formula & space group & functional & remark & result \\
\hline
ScLuB$_2$O$_6$ & R$\bar{3}$ & hybrid DFT (HSE06) & without LO-TO splitting & highest zone-center phonon frequency 1266 cm⁻¹ \\
ScNaSeTe & R3m & WC & - & volume 25.2 Å³ per atom \\
AcLaLi$_4$K$_2$As$_4$ & C2/m & PET-OMat-S+D3(BJ) (machine-learned potential) & - & volume 23.6 Å³ per atom \\
gallium aluminum telluride GaAlTe$_2$ & P$\bar{6}$m2 & HSE06+D3 & - & lowest optical phonon at the zone centre (negative if imaginary) 13.31 cm⁻¹ \\